Calculated properties

CCHCHCCHC* on O-precovered Rh(111), 6.0 O nm⁻², surface cell area 1.01 nm² by rev-vdW-DF2 → net Bader charge of the adsorbate -0.46 e, Δφ on adsorption -1.05 eV, highest harmonic vibrational frequency of the adsorbate 3097 1/cm
InGaZnO4 (amorphous, quench rate = 270 K/ps), In atom (bonded to 5 O; 2.80 Å from the defect) at an O vacancy (charge +2; the missing O was bonded to 3 In and 1 Ga; nearest metals In at 2.0 Å, In at 2.2 Å, Ga at 2.8 Å, In at 2.8 Å and In at 3.5 Å) by r²SCAN (remark: such values missed their lab check, which had only other elements; a learned potential made the glass; the structure isn't a minimum in HSE06; includes a lasting rearrangement of the glass) → QCC C_Q for In-115 322 MHz, EFG asymmetry parameter η 0.40
amorphous SiO2 with 4.1 OH per nm², reaction O-H* + MoCl5 → O-MoCl4* + HCl at a full inhibitor layer of 1,3-diisopropylimidazol-2-ylidene (bound by IiPr + H* → C9H17N2*; 0.7 per nm²), 1.45 nm² cell by rev-vdW-DF2//r²SCAN+rVV10 (remark: not checked against measurements; one patch of a glass that a learned potential made; the slab has a lower form) → final-state energy with products adsorbed, relative to reactants at infinite separation -1.16 eV, overall reaction energy, separated reactants to separated products -0.61 eV
In4Sr [C2/m, monoclinic], crystal structure from r²SCAN, cell edges b, c, a in order of increasing length by r²SCAN+SOC + Boltzmann transport with a constant mean free path (remark: not checked against measurements) → transverse orbital magnetoresistance Δρ/ρ at Bλ = 100 T nm (averaged over three axes) 4.0 %, transverse orbital magnetoresistance Δρ/ρ at Bλ = 1000 T nm (averaged over three axes) 92 %, orbital contribution to the longitudinal magnetoresistance at Bλ = 100 T nm, averaged over x, y and z 1.9 %, orbital contribution to the longitudinal magnetoresistance at Bλ = 1000 T nm, averaged over x, y and z 35 %